DFT results

Within AMSET without the carriers' screening of phonons (r2SCAN's bands fitted to HSE06's, with spin-orbit coupling), monoclinic La$_{3}$Au$_{3}$BiSb$_{3}$ in C2 is found to have a mobility of holes at 900 K by AMSET of 19 cm²/(V s), a peak power factor with holes at 900 K by AMSET of 31.9 μW/(cm K²), a Seebeck coefficient with 10¹⁹ holes per cm³ at 900 K by AMSET of 271 μV/K, a peak figure of merit with holes at 900 K for an assumed lattice of 1.72, a mobility of holes at 900 K by AMSET along the second-best axis of 18 cm²/(V s) and a rate at which polar phonons scatter holes in the pure crystal at 900 K of 61.4 per ps.